Calculated properties

* non-crystalline InGaZnO4, In atom (bonded to 5 O and 1 H; to 6 O without the defect; 2.21 Å from the defect) at an O vacancy holding two H (charge +2; as one H on metal and a hydroxyl; the missing O was bonded to 1 In and 2 Ga; nearest metals Ga at 1.9 Å, Ga at 2.1 Å, In at 2.3 Å, Zn at 2.9 Å and Zn at 3.1 Å): LAK on r²SCAN geometries (remark: such values missed their lab check, which had only other elements; a learned potential made the glass; includes a lasting rearrangement of the glass; the sign means little, as η is near 1) ¹¹⁵In quadrupolar coupling constant C_Q -224 MHz
* dried amorphous SiO2, with strained, exposed Si and 1.4 free OH per nm², O atom (bonded to C and Hf, and to Si of the surface; O-C 1.43 Å, O-Hf 2.09 Å, O-surface Si 1.85 Å) of intact adsorbed Hf(OMe)4, coverage 0.69 per nm²: HSE06 ΔSCF on r²SCAN+rVV10 geometries (remark: its lab check passed, but had no case like this; one small patch, and a learned potential made the glass; the surface is metastable, as it has a lower form; at best metastable, as a reacted form is lower) O 1s core-electron binding energy (CEBE) from the adsorbate-free substrate's vacuum level on a scale anchored to one measured line 538.90 eV, oxygen 1s core-electron binding energy shift (ΔCEBE) from the same level in the substrate 0.74 eV